Calculated properties

crystal, symmetry, case, theory, remark, result
Ga1 In1 O4 Zn1, R3m, "substitutional P impurity at the O site, ordered approximation, O position with 3 Ga + 1 Zn in the first coordination shell, net defect charge +1, P off-site in the optimized geometry", r²SCAN, -, distance from P to Zn (the nearest Zn among the neighbors of P and of its starting site) 3.16 Å; stretching force constant between P and Zn (the nearest Zn among the neighbors of P and of its starting site) 0.7 eV/Å²
amorphous SiO2 surface bearing 4.1 OH groups per nm², -, "reaction O-H* + HfCpCl3 → O-Hf(C5H5)Cl2* + HCl (HfCpCl3 = trichloro(cyclopentadienyl)hafnium) at a full inhibitor layer of (dimethylamino)trimethylsilane (bound by SiMe3(NMe2) + H* → SiC3H9* + C2H7N; 2.8 per nm²), less one molecule per cell,, supercell area 1.45 nm², p_gas = 10 Pa", transition-state theory on ωB97M-V//r2SCAN+rVV10, not checked against measurements; one patch of a glass that a learned potential made; the slab has a lower form; with estimated vibrations, Arrhenius activation energy of the reaction from the adsorbed state (250 °C) 0.67 eV; log10 of the rate constant of the reaction from the adsorbed state in s⁻¹ (250 °C) 5.5; log10 of the reverse rate constant in s⁻¹ (250 °C) 9.6; log10 of the reaction probability per collision (250 °C) -5.2